{"formula": "Ce3Rh4Si4", "sg": "Immm", "case": "(103) surface", "xc": "DFT (r2SCAN)", "E_surf [J/m2]": 1.47}
{"formula": "(110)-oriented Ag2HgGeTe4 surface", "sg": "I-4", "xc": "r2SCAN+rVV10", "E_surf [J/m2]": 0.43}
{"formula": "(320)-oriented La2Ni2In surface", "sg": "Pbam", "case": "spin-unpolarized", "xc": "DFT (r2SCAN)", "E_surf [J/m2]": 1.05}
{"formula": "(310)-oriented Hf4TaN4 surface", "sg": "I4/m", "xc": "DFT (LDA)", "E_surf [J/m2]": 2.08}
{"formula": "(012)-oriented Hf2CoAs surface", "sg": "P21/m", "xc": "DFT (r2SCAN)", "E_surf [J/m2]": 1.59}
{"formula": "(100)-oriented Rh2HfGa surface", "sg": "I4/mmm", "xc": "DFT (r2SCAN)", "E_surf [J/m2]": 2.15}
{"formula": "NaZnPO4", "sg": "P21/c", "case": "(021) surface", "xc": "r2SCAN+rVV10", "E_surf [J/m2]": 0.63}
{"formula": "(015)-oriented ZnGaPbSb3 surface", "sg": "Imm2", "xc": "r2SCAN+rVV10", "E_surf [J/m2]": 0.55}
{"formula": "(11-1)-oriented BaSn3S4 surface", "sg": "Pm", "xc": "DFT (r2SCAN)", "E_surf [J/m2]": 0.29}
{"formula": "Ru2Be2Ga", "sg": "P4/mbm", "case": "(110) surface", "xc": "DFT (r2SCAN)", "E_surf [J/m2]": 2.30}
{"formula": "(112)-oriented CePt2Si2 surface", "sg": "P4/nmm", "xc": "DFT (r2SCAN)", "E_surf [J/m2]": 1.35}
{"formula": "(111)-oriented Mn5Ir surface", "sg": "Cmmm", "xc": "DFT (r2SCAN)", "E_surf [J/m2]": 2.02}